r2SCAN+U gives LiAgCo2F8 [Cmmm] a principal component of the electric field gradient at the cobalt site of 12.8 ×10²¹ V/m², a Co quadrupolar asymmetry parameter η_Q of 0.08, a size of the Co NMR quadrupolar coupling C_Q of 130 MHz and a highest zero-field quadrupole resonance frequency of the Co nuclei of 27.8 MHz.
r²SCAN predicts that LaPtGe [I41md] has a principal component of the electric field gradient at the lanthanum site of 3.40 ×10²¹ V/m², a La quadrupolar asymmetry parameter η_Q of 0.95, a size of the La NMR quadrupolar coupling C_Q of 17.0 MHz, a highest zero-field quadrupole resonance frequency of the La nuclei of 3.28 MHz, a principal component of the electric field gradient at the germanium site of 2.80 ×10²¹ V/m² and a Ge quadrupolar asymmetry parameter η_Q of 0.15.
r²SCAN predicts that Na3SiS3 [P21/c] has a principal component of the electric field gradient at the silicon site of -2.95 ×10²¹ V/m² and a Si quadrupolar asymmetry parameter η_Q of 0.15.
r2SCAN+U predicts that Y2V2O7 [Fd-3m] has a principal component of the electric field gradient at the yttrium site of -13.9 ×10²¹ V/m², an Y quadrupolar asymmetry parameter η_Q of 0.00, a principal component of the electric field gradient at the vanadium site of -7.42 ×10²¹ V/m², a V quadrupolar asymmetry parameter η_Q of 0.00, a size of the V NMR quadrupolar coupling C_Q of 9.33 MHz and a highest zero-field quadrupole resonance frequency of the V nuclei of 2.00 MHz.